Calculated properties

Boltzmann equation in r2SCAN+U run on Cs3Mn3V4O16 [P-1, no. 2] finished: κ_C/(κ_P + κ_C) at T = 300 K (r2SCAN+U phonon BTE) = 34.18 %, average frequency-normalised phonon broadening at 300 K at the r2SCAN+U level = 3.6 %
DFT (r2SCAN) run on LiPrAsH [P4/nmm, no. 129] finished: ρ_calc = 5.40 g/cm^3, energy above the lowest-energy combination of other phases = 16 meV atom⁻¹
r2SCAN+rVV10 run on ScTe2 [P-3m1, no. 164], (0001) surface plane finished: surface energy σ = 0.20 J/m2
DFT (r2SCAN) run on Ga4TiO8 [C2/m, no. 12] finished: magnetization M = 0.00 μB per atom
anisotropic Eliashberg theory in r2SCAN run on CaCu6In6 [Immm, no. 71] finished: r2SCAN superconducting critical temperature from the anisotropic Eliashberg equations with any spin–orbit coupling (SOC) correction applied = 0.0 K
r2SCAN+rVV10 run on BiSb [R3m, no. 160] finished: ρ_calc = 8.28 g/cm^3, energy above the lowest-energy combination of other phases = -8 meV atom⁻¹, atomization energy per atom = 2.69 eV atom⁻¹; vs experimental value: BiSb (R-3m): density = 8.392 g/cm³ (284.15 K, specific gravity of Bi-Sb alloy)
r2SCAN+D4 run on CdAs2 [P-3m1, no. 164], (01-11) surface plane finished: surface energy σ = 0.39 J/m2
r2SCAN+rVV10 run on K3Cu8Te2S4 [C2/m, no. 12], (100) surface plane finished: surface energy σ = 0.34 J/m2